Within r2SCAN, an unsupported (100) film with a thickness of 1.28 nm, made of NiSi in Pnma (20 atomic layers, both faces Si-terminated and cut 0.87 Å above the next Ni layer, with 5.4 O atoms/nm² adsorbed in an ordered layer on the top face) (remark: not checked against measurements) is found to have an adsorption energy per O atom (against ½ O2, negative if bound, without zero-point energy) of -3.32 eV.